DFT results

Formula & Space group & Functional & Result \\
\hline
YFe$_{7}$Al$_{5}$ & Imm2 & PBE & volumetric mass density 5.65 g/cc; decomposition energy ΔE$_{d}$ (compound minus competing phases) 15 meV per atom; cohesive energy 4.60 eV/atom; Fermi-level density of states 0.59 per eV per atom \\
K$_{2}$Mn$_{7}$S$_{8}$ & C2 & r2SCAN & largest atom-resolved magnetic moment 4.00 μB; net magnetization 0.13 T \\
KNaAs2Te2O12 & P312 & r2SCAN+rVV10 & shear elastic modulus 41 GPa; Young's modulus 104 GPa \\
Cs2TlBi & C2/c & PBE & net magnetization 0.00 Bohr magnetons per atom \\
2H-BaNiO3 & P63/mmc & r2SCAN & calculated smallest valence-to-conduction band separation at the same k-point 1.73 eV \\
Li$_{2}$SiF$_{6}$ & P321 & HSE06 & calculated band-gap energy 11.03 eV \\
Y$_{3}$Ni$_{2}$CuGa$_{3}$ & P$\bar{6}$2m & r2SCAN & net magnetization 0.00 Bohr magnetons per atom \\
kieserite (MgSO$_{4}$·H$_{2}$O) & - & evGW0 & calculated band-gap energy 10.09 eV \\